Simulation summary

ordered CsCl0.75Br0.25 (I4/mmm, #139); PBEsol; bulk modulus B0: 14 GPa
Fe2PtCo4Ni2 (C2/m, #12); EAM (force field); bulk modulus B0: 174 GPa